DFT results

With HSE06 with independent particles, at 589 nm, we obtain for Cs$_2$K$_2$Mg$_3$F$_{10}$ (I4/mmm) (wavelength: 589) a sub-direct-gap refractive index at 589 nm calculated with the HSE06 hybrid functional of 1.48 and a HSE06 birefringence at 589 nm (if below the direct band gap) of 0.002.